According to DFT-HSE06, the (110) ZnScLa2 surface [P4mm] (5.0 Å slab) has a theoretical VBM–CBM gap of 0.00 eV.

According to DFT-PBEsol, the (101) AlRu2Sc3 surface [P4/mmm] (9.2 Å slab) has a theoretical VBM–CBM gap of 0.00 eV.

At the DFT-HSE06 level, the (010) CuLaCaTe3 surface [P21/m] (4.3 Å slab) shows a theoretical VBM–CBM gap of 2.59 eV.

According to sX-LDA, the (100) AuCs2Br7 surface [I4/mmm] (15.9 Å slab) has a theoretical VBM–CBM gap of 1.68 eV.

According to DFT-PBEsol, Zn2SrK2Se2S2 [Cm] has a theoretical VBM–CBM gap of 1.70 eV.

At the HSE06+D3(BJ) level, a sheet of Hf2Sn3Se10 [C2/m] (2 layers) (remark: doubtful) shows a theoretical VBM–CBM gap of 0.39 eV.

At the DFT-r2SCAN level, the (101) surface of BaCaGa [P4/nmm] (12.9 Å film) shows a theoretical VBM–CBM gap of 0.00 eV.

According to WC, InAlO3 [Pnma] has a theoretical VBM–CBM gap of 2.53 eV.

At the r2SCAN-L level, CrB-type tantalum monoboride shows a theoretical VBM–CBM gap of 0.00 eV. Experimentally, TaB (Cmcm) has a band gap of 0 eV (a metal, no gap).

At the r2SCAN+D3(BJ)-ATM level, β-NaFeO2-type lithium indium sulfide shows a theoretical VBM–CBM gap of 2.80 eV. In experiments on it, the band gap is 3.57 eV (orthorhombic, direct).

According to DFT-HSE06, Ir2MgO6 [P42/mnm] has a theoretical VBM–CBM gap of 0.00 eV.

According to HISS, BiYO4 [P2/c] has a theoretical VBM–CBM gap of 2.93 eV.

According to HSE12, the (110) Bi3AgO4Br2 surface [Amm2] (5.9 Å slab) has a theoretical VBM–CBM gap of 3.49 eV.

According to PBEsol+D3, Cu3SrBa2As3 [R32] has a theoretical VBM–CBM gap of 0.00 eV.

At the HISS level, the (100) surface of AgCu5 [Cmmm] (10.9 Å film) shows a theoretical VBM–CBM gap of 0.00 eV.

According to HISS+SOC, AuLaSrGe [F-43m] has a theoretical VBM–CBM gap of 0.00 eV.